Computed values

r2SCAN50 predicts that ordered Mg0.5Cd0.5S0.5Te0.5 (P3m1, no. 156) has a computed smallest direct gap of 3.875 eV.